Calculated properties

HSE06 gives a Br-for-O substitution (Br_{O}) in m-HfO2 (charge +2, spin 1/2, on the O site with 3 Hf at a mean 2.08 Å, about C1 symmetry, nucleus: Hf with 7 O at 2.04 to 2.30 Å, 2.12 Å from the atom with the most spin) (remark: this charge is never the stable one; the isotropic part lacks core polarization) a principal ¹⁷⁷Hf hyperfine value (smallest in size) of -14.4 MHz, a principal ¹⁷⁷Hf hyperfine value (middle in size) of -14.5 MHz and a principal ¹⁷⁷Hf hyperfine value (largest in size) of -16.3 MHz. RPBE ΔSCF on r2SCAN+rVV10 geometries gives an F atom (in C4F5; bonded to C; one of 4 alike) of reacted hexafluorobutadiene (split into C4F5 (on Ti) and F (on Ti)) on bare TiN (100) substrate (surface coverage 0.86 nm⁻²) (remark: not checked against measurements; other products may be lower; the hole is probably overscreened in this small cell; a charge-transfer final state, so the main line may lie higher) a core-level F 1s binding-energy shift (relative to F bonded to C in gaseous C4F6, F-C 1.31 Å, after adding the adsorbate-free surface's work function) of -3.40 eV. LAK ΔSCF on r2SCAN geometries predicts that an O atom (of a hydroxyl; neighbours Zn at 1.99 Å (which has 4 O), Zn at 1.99 Å (4 O), In at 2.49 Å (4 O); H at 0.971 Å; 0.97 Å from the defect) at interstitial H (charge -1; as a hydroxyl; nearest metals Zn at 2.4 Å, Zn at 2.4 Å, In at 2.6 Å, In at 2.7 Å and Ga at 3.1 Å) in non-crystalline In–Ga–Zn oxide with [In]:[Ga]:[Zn] = 5:1:6 (remark: a learned potential made the glass; it may ionize in a larger cell; metals trap two of the electrons, and in HSE06 such forms are almost never as stable as charge +1; without the cell's charged background, about 0.2 eV higher per unit of positive charge) has a core-level O 1s binding-energy shift (relative to its element's mean in the defect-free film) of 1.67 eV. optB88-vdW//rev-vdW-DF2 predicts that the reaction Rh(acac)(CO)2* → Rh(acac)(CO)* + CO* on Rh(211) precovered with 11.2 B per nm² (1.78 nm² cell, acac: acetylacetonate) (remark: the same calculation in rev-vdW-DF2 missed its lab check on clean surfaces' barriers; the surface itself rearranges) has an activation barrier from the adsorbed reactant of 0.17 eV and an energy of the transition state relative to the gas-phase reactant of -3.19 eV. HSE06-D3(BJ)//r2SCAN+rVV10 gives the reaction O-InMe(dmp)* + H2O → O-In(OH)(dmp)* + CH4 (co-reactant's ligand exchange; following O-H* + InMe2(dmp) → O-InMe(dmp)* + CH4; the grafted In is bonded to one O of the surface; dmp = 3-dimethylaminopropyl) on α-cristobalite SiO2(101) slab with 4.9 single Si–OH groups per square nanometer of surface (computational cell spanning 1.63 nm^2) (remark: not checked against measurements) an adsorption energy before reaction (negative if bound) of -0.72 eV, a reaction energy (from the separated reactants to the separated products) of -0.66 eV, a reaction energy (from the separated reactants to the separated products, at the best site found) of -0.87 eV, a reaction energy (from the separated reactants to the adsorbed products, before desorption) of -0.85 eV and a desorption energy of the gaseous product of 0.19 eV. HSE06 ΔSCF predicts that a Ga atom (bonded to 3 N at 1.88 Å; 2.0 Å from the defect's centre; 6.0 Å into the GaN from the interface at the N face (000-1) of GaN) at interstitial H (charge +1; 5.0 Å into the GaN from the interface at the Ga face (0001) of GaN) in a stack of pseudomorphic Al0.25Ga0.75N layer on a GaN(0001) substrate (remark: atoms' shifts narrowly missed their lab check; one small model of the interface; the alloy is an ordered stand-in) has a core-level Ga 2p binding-energy shift (relative to the mean line inside the GaN without the defect) of 1.15 eV. G0W0@ωB97X-D3(BJ)//ωB97X-D3(BJ) predicts that gaseous SiHFI (name: fluoroiodosilyl radical) (remark: not checked against measurements) has a binding energy of occupied level 1 (counted from the highest, with levels of like energy grouped) of 9.0 eV, a binding energy of occupied level 2 (counted from the highest, with levels of like energy grouped) of 10.5 eV, a binding energy of occupied level 3 (counted from the highest, with levels of like energy grouped) of 10.9 eV, a binding energy of occupied level 4 (counted from the highest, with levels of like energy grouped) of 12.1 eV, a binding energy of occupied level 5 (counted from the highest, with levels of like energy grouped) of 12.6 eV and a binding energy of occupied level 6 (counted from the highest, with levels of like energy grouped) of 15.1 eV. RPBE at r2SCAN's lattice predicts that O on As's site next to O on As's site in zinc-blende GaAs in F-43m (charge +2, C2v symmetry, local vibrational mode: the 2nd highest of 6, shared by the defect's O and O) has a harmonic wavenumber (64-site cell, one k-point) of 375 cm-1. r2SCAN predicts that Cl segregated to the coincidence interface between Ru(0001) and N-terminated TaN(0001) in the WC structure (most stable site, solute coverage 1 atom per 1.01 nm², 16:13 coincidence cell, 13.9° rotation, TaN strained 2.2% and 2.2%) (remark: an idealized interface, with no sites tried inside the TaN) has a shortest Cl-Ru distance from the solute of 2.29 Å, a shortest Cl-N distance from the solute of 2.73 Å, a Bader charge of the Cl solute of -0.45 e and a Voronoi volume of the Cl solute of 13.6 Å³. HSE06 predicts that a near-interface V_C at the polar faces of 4H-SiC under nitrided SiO2 (6.4 Å into the 4H-SiC from interface 1, the Si face, (0001), of 4H-SiC against nitrided SiO2, at a site bonded to 4 Si) (remark: one site in one model; this method missed its lab check) has a transition level above valence band of amorphous SiO2 (+1/0) of 3.99 eV, a transition level below conduction band of amorphous SiO2 (+1/0) of 3.48 eV, a transition level above valence band of 4H-SiC (0/-1) of 2.74 eV, a transition level below conduction band of 4H-SiC (0/-1) of 0.39 eV, a transition level above valence band of amorphous SiO2 (0/-1) of 5.23 eV and a transition level below conduction band of amorphous SiO2 (0/-1) of 2.25 eV. r2SCAN predicts that Cl at a vacancy trap on the Ta sublattice of TaN in P-6m2 (Cl coordinated by 6 N and 7 Ta) has a vibrational energy ħω of Cl in the fixed host (lowest of three modes) of 31 meV, a vibrational energy ħω of Cl in the fixed host (middle of three modes) of 31 meV and a vibrational energy ħω of Cl in the fixed host (highest of three modes) of 44 meV. TASK on r2SCAN geometries gives F-43m SiGe containing 7.3×10²⁰ cm⁻³ of O_Ge defects (3.12% of Ge sites) (ordered alloy, periodic array of neutral dopants, at the undoped r2SCAN lattice, site symmetry mm2, no spin-orbit coupling) (remark: not checked against measurements) a band velocity relative to the undoped band's (corrected for the array's band folding, conduction band, at the level that one electron per dopant would reach) of 0.93, a spectral weight kept by the unfolded band (conduction band, at the level that one electron per dopant would reach) of 67 %, a share of the band on O (conduction band, at the level that one electron per dopant would reach) of 1.9 % and a share of the band on the replaced atom before doping (conduction band, at the level that one electron per dopant would reach) of 1.6 %. r2SCAN gives amorphous tin zinc oxide (Sn:Zn = 1:1 in atomic ratio) with interstitial hydrogen (E_F at the CBM, referenced to ½H2) (remark: a learned potential made the glass; not checked against measurements) a standard deviation over sites of the formation energy (charge +1) of 0.16 eV and a standard deviation over sites of the formation energy (charge -1, counting only the hydride at -1) of 0.30 eV. HSE06 predicts that antisite Si on the C sublattice paired with an O interstitial (Si_{C}–O_{i}) in 4H-SiC in P6_3mc (4H polytype, charge -1, spin 1/2, on the hexagonal site of C, about Cs symmetry, nucleus: Si with 4 C at 1.88 to 1.89 Å, 4.89 Å from the atom with the most spin) (remark: this charge is never the stable one; the isotropic part lacks core polarization) has an isotropic ²⁹Si hyperfine coupling a of -26.2 MHz and an axial ²⁹Si hyperfine coupling b (A∥ = a + 2b) of -2.21 MHz. binary-encounter-Bethe (BEB) theory on G0W0 levels//ωB97X-D3(BJ) gives gaseous ZnEt2(NHMe2) (name: (dimethylamine)diethylzinc) (remark: not checked against measurements) a total electron-impact ionization cross section at 10 eV of 0.533 Å², a total electron-impact ionization cross section at 12 eV of 1.32 Å², a total electron-impact ionization cross section at 15 eV of 3.73 Å², a total electron-impact ionization cross section at 20 eV of 8.83 Å², a total electron-impact ionization cross section at 30 eV of 16.4 Å² and a total electron-impact ionization cross section at 50 eV of 22.8 Å². r2SCAN gives a Be-for-Ga substitution paired with an O-site vacancy (Be_{Ga}–V_{O}) in beta-Ga2O3 (charge +1, O position with CN 3 and d(O–Ga) = 1.84–1.94 Å, plus Ga position with CN 4 and d(Ga–O) = 1.84–1.87 Å) (remark: such values missed their lab check) an initial-state O 1s binding-energy shift from the perfect crystal (mean over 2 atoms 1.9 Å from the defect's centre) of -0.05 eV, an initial-state O 1s binding-energy shift from the perfect crystal (one atom 2.2 Å from the defect's centre) of -0.20 eV, an initial-state O 1s binding-energy shift from the perfect crystal (mean over 2 atoms 3.1 Å from the defect's centre) of 0.61 eV, an initial-state O 1s binding-energy shift from the perfect crystal (one atom 3.7 Å from the defect's centre) of 0.92 eV, an initial-state O 1s binding-energy shift from the perfect crystal (mean over 2 atoms 3.8 Å from the defect's centre) of 0.55 eV and an initial-state O 1s binding-energy shift from the perfect crystal (one atom 3.9 Å from the defect's centre) of 0.26 eV. r2SCAN ΔSCF predicts that an added O atom (bonded to 3 W at 2.11 to 2.26 Å and 2 Hf at 2.41 to 2.43 Å; 1.4 Å outside the electrode's outer plane) at interstitial O (1.4 Å outside the electrode's outer plane) in a stack of W(110)–amorphous HfO2–W(110) junction with O added at an areal density of 6.2 nm⁻² (remark: atoms' shifts narrowly missed their lab check; one small model of the interface; the stack has a lower, rebuilt form; the oxide's binding energies are probably too high) has a core-level O 1s binding energy (from the Fermi level, calibrated to one measured line) of 531.16 eV. r2SCAN predicts that a N-for-O substitution (N_{O}) in α-quartz GeO2 (spin-polarized, total moment 2 μB at charge state +1 and 1 μB at charge state 0) (remark: the same atoms are lower as another defect) has a mass-weighted displacement ΔQ between the charge states (+1/0) of 4.00 amu^½ Å and a largest displacement of an atom between the charge states (+1/0) of 0.40 Å. PBEsol on r2SCAN geometries predicts that Be dissolved in ScAl in Pm-3m (rich limits from the elemental reference phases or the onset of spontaneous vacancy formation, neglecting secondary compound phases) (remark: the same calculation in r2SCAN missed its lab check; may not be converged with the cell's size; this route is in doubt) has an equilibrium activation energy of diffusion by Sc vacancies, from its most stable site (Sc-rich) of 4.55 eV and an equilibrium activation energy of diffusion by Sc vacancies, from its most stable site (Al-rich) of 1.78 eV. r2SCAN gives Ti-site Ta in amorphous Ru50Ti50 (site-averaged) (remark: not checked against measurements; a learned potential made the glass; only 1 site gave a value) a substitution energy (against bulk Ta and bulk Ti) of 0.45 eV. harmonic transition-state theory on rev-vdW-DF2 gives the reaction Co(iPr-amd)2* → Co(CH3CH(CH3)NC(CH2)NCH(CH3)CH3)(iPr-amd)* + H* on Si-terminated CoSi2(111) precovered with 6.1 H per nm² (1.49 nm² cell, iPr-amd: N,N'-diisopropylacetamidinate) (remark: this method missed its lab check on clean surfaces' barriers; may be too fast, as any rise to the separated fragments isn't counted) a log10 of the forward rate constant in s⁻¹ (200 °C) of 5.6, a log10 of the forward rate constant in s⁻¹ (300 °C) of 6.9 and a log10 of the forward rate constant in s⁻¹ (400 °C) of 7.8. binary-encounter-Bethe (BEB) theory on Hartree-Fock orbitals with an ωB97M-V threshold gives gaseous AlCl(NH2)2 (name: diamidochloroaluminium) (remark: this method missed its lab check) a peak total electron-impact ionization cross section of 10.8 Å². HSE06 ΔSCF predicts that a Ga atom (bonded to 3 O at 1.89 to 1.92 Å and 1 In at 2.71 Å; 1.8 Å from the defect's centre; 1.2 Å into the amorphous In3GaZn2O8 from the interface) at an O vacancy (charge 0; 1.1 Å into the amorphous In3GaZn2O8 from the interface) in a stack of a-Al2O3-coated a-In3GaZn2O8 (remark: atoms' shifts narrowly missed their lab check; one small model of the interface; includes a wider rearrangement of the stack; atoms move off their sites) has a core-level Ga 2p binding-energy shift (relative to the mean line inside the amorphous In3GaZn2O8 without the defect) of -0.33 eV. r2SCAN predicts that an O vacancy filled by one H in amorphous In-Ga-Mg oxide, In:Ga:Mg atomic ratio 1:1:1 (charge state 0, H–In bonds 1.88 and 1.93 Å, H–Mg bond 2.13 Å, shortest H–O distance 2.67 Å) (remark: a learned potential made the glass) has a Bader charge of H of -0.48 e.